Simulation summary

PBEsol gives the neutral Rb self-interstitial in Rb₂UO₄ (space group I4/mmm) (35-atom supercell) a maximum host-atom displacement of 0.514 Å.
r2SCAN gives the neutral Sb self-interstitial in Sr₂YRh₄Sb₃ (space group P-4m2) (30-atom supercell) a maximum host-atom displacement of 1.334 Å.
r2SCAN gives a neutral O interstitial in CaPt₃Si (space group I4mm) (25-atom supercell) a maximum host-atom displacement of 0.274 Å.
r2SCAN predicts that the neutral Si self-interstitial in CaLaAgSi₃ (space group Fmmm) (24-atom supercell) has a maximum host-atom displacement of 1.140 Å.
r2SCAN gives neutral Cu on the Ge site (site 1 of 3) in Ca₂Cu₃AlGe₄ (space group P-4m2) (30-atom supercell) a maximum host-atom displacement of 0.134 Å.
r2SCAN gives a neutral F interstitial in Ga5AlAsSb5 (space group Pm) (24-atom cell) a maximum host-atom displacement of 0.931 Å.
r2SCAN predicts that a neutral F interstitial in LuCu₂O₄ (space group I4₁/a) (28-atom supercell) has a maximum host-atom displacement of 1.043 Å.
r2SCAN gives a neutral Li interstitial in InGa₃Al₂As₆ (space group P1) (36-atom supercell) a maximum host-atom displacement of 0.101 Å.
r²SCAN+D3(BJ) gives the neutral B self-interstitial in VB₂F₈ (space group C2/m) (33-atom supercell) a maximum host-atom displacement of 1.516 Å.
r2SCAN gives the neutral Ga self-interstitial in ordered BaIn₂.₅Ga₁.₅ (space group P-4m2) (30-atom supercell) (remark: doubtful: the result may have an error that comes from the set-up or the analysis) a maximum host-atom displacement of 1.805 Å.
r2SCAN predicts that a neutral O vacancy defect in La₂NiTiO₆ (space group R-3) (30-atom supercell) (remark: not the ground state) has a maximum host-atom displacement of 0.303 Å.
r2SCAN gives a neutral H interstitial in Cs₂ZnF₅ (space group P4/mmm) (32-atom supercell) a maximum host-atom displacement of 1.343 Å.
r2SCAN predicts that a neutral N interstitial in ZrWN2 (space group P-6m2) (32-atom cell) has a maximum host-atom displacement of 1.331 Å.
r2SCAN gives the neutral Se self-interstitial in In₄Ga₃Te₆Se (space group P-1) (28-atom supercell) a maximum host-atom displacement of 0.771 Å.
PBEsol gives a neutral Ar interstitial in MgGdIn (space group P-62m) (27-atom cell) a maximum host-atom displacement of 0.608 Å.
r2SCAN gives the neutral Cs self-interstitial in cubic Cs₂NaFeCl₆ (30-atom supercell) a maximum host-atom displacement of 1.542 Å.
r2SCAN gives the neutral In self-interstitial in In₅GaAs₃Sb₃ (space group P3m1) (36-atom supercell) a maximum host-atom displacement of 0.278 Å.
HSE06 predicts that a neutral He interstitial in CaBi2SnO6 (space group R3) (40-atom cell) has a maximum host-atom displacement of 0.166 Å.
r2SCAN gives a neutral C interstitial in V₃P (space group I-4) (32-atom supercell) a maximum host-atom displacement of 0.221 Å.
r2SCAN predicts that the neutral Po self-interstitial in SrPtPoO₆ (space group P312) (27-atom supercell) has a maximum host-atom displacement of 0.652 Å.
r2SCAN gives a neutral C interstitial in MoPt₂SiGe₂ (space group Pmc2₁) (24-atom supercell) a maximum host-atom displacement of 0.205 Å.
r2SCAN gives a neutral H interstitial in IrPt3 (space group Pm-3m) (32-atom cell) a maximum host-atom displacement of 0.066 Å.
r2SCAN gives a neutral Ag vacancy defect (next to 2 Zn) in Ca₂Ag₅Zn₂ (space group P4/mmm) (36-atom supercell) a maximum host-atom displacement of 0.379 Å.
PBEsol gives a neutral Cd interstitial in Sr2CdO3 (space group Imm2) (30-atom cell) a maximum host-atom displacement of 0.760 Å.